AgGeF6 in P-1, triclinic
functional: PET-MAD-S 1.6 (machine-learned potential)
compression modulus: 28 GPa

HfMoCN in P3m1, trigonal
functional: MACE-MPA-0 (machine-learned potential)
remark: doubtful: it relaxed to a cell whose proportions differ from the given one's by over 8%
compression modulus: 247 GPa

In3GaP2As2 in R3m, rhombohedral
functional: DFT-r2SCAN
compression modulus: 66 GPa

Hf5As5O2 in C2/m
functional: MACE-MPA-0 (machine-learned potential)
compression modulus: 123 GPa

Mg3FeB8 in Cmmm, orthorhombic
functional: PET-OMat-S (machine-learned potential)
compression modulus: 162 GPa

Al4HfZrC5 in R3m, rhombohedral
functional: PET-OMat-S (machine-learned potential)
compression modulus: 184 GPa

Ag2InGaTe4 in I-4, tetragonal
functional: PET-MAD-S 1.6+D3(BJ) (machine-learned potential)
compression modulus: 45 GPa

ZrHf3N4 in R-3m
functional: SevenNet-l3i5 (machine-learned potential)
compression modulus: 257 GPa

In3GaSe2S2 in P3m1, trigonal
functional: MACE-MPA-0+D3(BJ) (machine-learned potential)
compression modulus: 31 GPa

WS3 in P6/mmm, hexagonal
functional: PET-MAD-S 1.6 (machine-learned potential)
compression modulus: 84 GPa

HgZn2SeTe2 in P3m1, trigonal
functional: DFT-PBEsol
compression modulus: 51 GPa

Zn2HfSnO6 in R3, rhombohedral
functional: DFT-PBEsol
compression modulus: 185 GPa

YLuO3 in P3m1, trigonal
functional: AM05
compression modulus: 154 GPa

In4PN3 in P-43m, cubic
functional: r²SCAN+SOC
compression modulus: 114 GPa

WCuAl4 in Cmme, orthorhombic
functional: EAM (force field)
remark: doubtful: it relaxed to a cell whose proportions differ from the given one's by over 8%
compression modulus: 83 GPa

SnSi5 in I-4m2
functional: DFT (LDA)
compression modulus: 85 GPa